Simulation summary

Compound; System; Functional; Remark; Height of the crossing point above the initial-state minimum in the configuration coordinate diagram, hole capture at q = -1 [eV]; Marcus barrier for hole capture in charge state -1 [eV]
baddeleyite-type HfO₂; Ti_Hf defect, total magnetic moment 0 μB for q = 0 and 1 μB for q = -1; HISS; "the host also self-traps holes; such barriers missed their lab check, and real ones can be far lower"; 2.16; 1.71